DFT results

| Formula | Case | Method | Remark | Result |
|---|---|---|---|---|
| one Ne atom on free-standing monolayer 1H-WS2 with a vacancy of one W and three of its S neighbours (cut from the upper face) | in its physisorption well on the way out below | r2SCAN+rVV10 | the defect has reconstructed, with an atom moved to another site | height above the sheet's mid-plane -3.42 Å; lateral distance from the defect's centre 1.81 Å; Bader charge of Ne -0.02 e; shortest distance from the guest Ne to the sheet's W 3.81 Å; shortest distance from the guest Ne to the sheet's S 3.56 Å; largest displacement of an atom of the sheet 0.01 Å |
| one Ga atom on suspended single-layer 1H-WSe2 with a vacancy cluster of one W plus three nearest-neighbour Se atoms, cut from the top face | at the preferred binding site | r2SCAN+rVV10 | - | height above the sheet's mid-plane 0.18 Å; Bader charge of Ga 0.49 e; Hirshfeld moment of Ga 0.02 μB; net spin moment 1 μB; shortest Ga-Se distance 2.48 Å; shortest Ga-W distance 2.67 Å |
| single Sc atom on suspended single-layer 1H-MoTe2 with one V_Te in the top face | adatom site after deposition from below | r2SCAN+rVV10 | this method missed its lab check | height above the sheet's mid-plane -3.52 Å |
| one Ar atom on free-standing monolayer 1H-MoSe2 with one Se vacancy in the upper face | in its physisorption well on the upper side | r2SCAN+rVV10 | - | height above the sheet's mid-plane 4.11 Å; lateral distance from the defect's centre 0.00 Å; Bader charge of Ar -0.02 e; shortest distance from the guest Ar to the sheet's Se 3.97 Å; largest displacement of an atom of the sheet 0.00 Å; net spin moment 0.00 μB |
| one Se atom on free-standing monolayer h-BN, 21.8° tilt grain boundary (pentagons and heptagons, B–B bonds) | landing site on approach from the lower side, the relaxed defect's two faces being inequivalent (one labelled upper) | r2SCAN+rVV10 | - | height above the sheet's mid-plane -2.13 Å; Bader charge of Se -0.71 e; magnetic moment in the PAW sphere of Se 0.00 μB; shortest distance from the guest Se to the sheet's B 1.99 Å; largest displacement of an atom of the sheet 1.60 Å; net spin moment 0.00 μB |
| Cs adatom on a free-standing 1T-ZrS2 monolayer containing a single top-layer S vacancy | at the top of the penetration barrier | r2SCAN+rVV10 | - | height above the sheet's mid-plane -0.72 Å; Bader charge of Cs 0.74 e; shortest Cs-S distance 3.03 Å; shortest Cs-Zr distance 3.60 Å; deformation energy of the sheet 4.50 eV |
| one Hf atom on suspended single-layer 1H-WSe2 with a vacancy cluster of one W plus three nearest-neighbour Se atoms, cut from the top face | adsorbed from above | r2SCAN+rVV10 | this method missed its lab check | height above the sheet's mid-plane -0.10 Å |
| one hydrogen atom on free-standing monolayer hexagonal BN with a Stone–Wales defect | landing site on approach from the lower side, the relaxed defect's two faces being inequivalent (one labelled upper) | r2SCAN+rVV10 | the atom heals the defect | height above the sheet's mid-plane -1.30 Å; Bader charge of H -0.48 e; magnetic moment in the PAW sphere of H 0.07 μB; shortest distance from the guest H to the sheet's B 1.31 Å; largest displacement of an atom of the sheet 0.14 Å; net spin moment 1 μB |
| one Pb atom on suspended single-layer 1H-MoSe2 with a vacancy cluster of one Mo plus three nearest-neighbour Se atoms, cut from the top face | at the top of the penetration barrier | r2SCAN+rVV10 | - | height above the sheet's mid-plane -0.82 Å; Bader charge of Pb 0.45 e; Hirshfeld moment of Pb 0.01 μB; net spin moment 0.0 μB; shortest Pb-Se distance 2.68 Å; shortest Pb-Mo distance 2.82 Å |
| isolated Mg atom on free-standing monolayer octahedral (1T) PtSe2 with one Pt site vacant | adsorbed from above | r2SCAN+rVV10 | this method missed its lab check | height above the sheet's mid-plane 2.74 Å |
| Nb single atom + 21.8° 5/7 tilt GB (N-N bonds) in free-standing h-BN monolayer | at the top of the penetration barrier | r2SCAN+rVV10 | the highest hop lies on one face, not in the crossing | height above the sheet's mid-plane 2.33 Å; Bader charge of Nb 0.32 e; Hirshfeld moment of Nb 4.13 μB; net spin moment 5 μB; shortest Nb-N distance 2.23 Å; deformation energy of the sheet 0.90 eV |
| Sr single atom + 21.8° 5/7 tilt GB (N-N bonds) in free-standing h-BN monolayer | at the top of the penetration barrier | r2SCAN+rVV10 | - | height above the sheet's mid-plane -0.14 Å; Bader charge of Sr 1.52 e; Hirshfeld moment of Sr 0.00 μB; net spin moment 0.0 μB; shortest Sr-N distance 2.20 Å; shortest Sr-B distance 2.54 Å |
| one Pb atom on free-standing monolayer GaS with one S vacancy in the upper face | where it lands from below | r2SCAN+rVV10 | this method missed its lab check | height above the sheet's mid-plane -4.50 Å |
| isolated V atom on substrate-free 1H-WSe2 single layer with a same-side Se vacancy pair on nearest-neighbour sites of the upper face | at the top of the penetration barrier | r2SCAN+rVV10 | - | height above the sheet's mid-plane -2.08 Å; Bader charge of V 1.07 e; Hirshfeld moment of V 1.22 μB; net spin moment 1 μB; shortest V-Se distance 2.28 Å; shortest V-W distance 2.33 Å |